formula & space group & system & functional & remark & result \\
\hline
Hf1 O4 W1 & Pc & - & SevenNet-l3i5 (machine-learned potential) & without LO-TO splitting & maximum zone-center phonon frequency (no LO-TO splitting) 737 cm-1 \\
Li1 O2 Sb1 & P4mm & uniaxial strain ∥ [110]: -1.6% & rev-vdW-DF2 & - & elastic strain energy 2.105 meV per atom; uniaxial normal stress (compression negative) -2.965 GPa \\